r²SCAN run on 2H-MoS₂ (P6₃/mmc), C atom occupying a S lattice site (CS), 2H polytype, at the measured lattice, charge 0 (remark: such values missed their lab check, which had only other elements) finished: initial-state Mo 3d binding-energy shift from the perfect crystal (mean over 3 atoms 2.0 Å from the defect's centre) = -0.18 eV, initial-state S 2p binding-energy shift from the perfect crystal (one atom 2.5 Å from the defect's centre) = 0.07 eV, initial-state S 2p binding-energy shift from the perfect crystal (mean over 6 atoms 3.2 Å from the defect's centre) = -0.03 eV, initial-state Mo 3d binding-energy shift from the perfect crystal (mean over 3 atoms 3.8 Å from the defect's centre) = -0.05 eV, initial-state S 2p binding-energy shift from the perfect crystal (mean over 6 atoms 4.0 Å from the defect's centre) = -0.06 eV